Simulation summary

## H/Ge(111) at a coverage of one H on every top-layer Ge atom, etch step (*Ge)3GeF + HCl(g) → (*Ge)2GeClF + *GeH (HCl breaking the Ge-Ge back bond), simulation box with 1.25 nm² in-plane area
HSE06-D3(BJ)//r2SCAN+rVV10 results
remark: not checked against measurements
initial-state adsorption energy E_ad (negative for binding): -0.35 eV
ΔE (separated reactants → product): 0.20 eV

## AlI + H → Al + HI (all species adsorbed on Al-terminated Al3Ta(110))
harmonic transition-state theory on r2SCAN+rVV10//rev-vdW-DF2 results
remark: the same calculation in rev-vdW-DF2 missed its lab check on barriers; probably too high; only an estimate, as no saddle converged
log10 k_b (s⁻¹ per site, unit coverages) at 300 °C: 13.1

## [Ni(C7H5N2)(H2O)5]⁺(aq), octahedral, triplet, ligand bound by 1 ring N; ligand, in any protonation state: benzimidazole
B3LYP-D4/C-PCM with no outer waters results
Ni–N_ring bond distance: 2.010 Å
shortest Ni–O(water) distance: 2.117 Å
greatest nickel–oxygen bond length to an aqua ligand: 2.124 Å

## one N atom replacing one O atom in amorphous Ga-Zn oxide (Ga:Zn atomic ratio 1:2), O site with Ga–O = 1.87 Å and Zn–O = 1.99, 2.20, 2.21 Å before defect formation
DD-PBE0 results
remark: a learned potential made the glass; not checked against measurements, and a related check on crystals missed; a single hole may be bound too weakly; one site in one model
effective U parameter (correlation energy): 0.75 eV